First-principles data

Q: What does HSE06 hybrid DFT give for orthorhombic ordered Cs1.5Rb0.5CdSnTe4 (P222)?
A: The energy relative to the composition-weighted average of Rb2CdSnTe4 and Cs2CdSnTe4 in their I-42m forms is 1.626 meV atom⁻¹.